According to DFT-PBEsol, RhPtNiGa in F-43m has an a of 5.948 Å, a theoretical density of 13.46 g/cm³, a mean distance to the closest neighbouring atom of 2.575 Å and a minimum distance between any two atoms of 2.575 Å. According to DFT (r2SCAN), a La substitutional on W in WAl5 in P6322, No. 182 (12.5% La) has an a of 4.922 Å, a lattice constant c of 8.973 Å, a mean distance between the dopant and its 12 nearest neighbours of 2.955 Å and a change in average atomic volume of 3.851 %.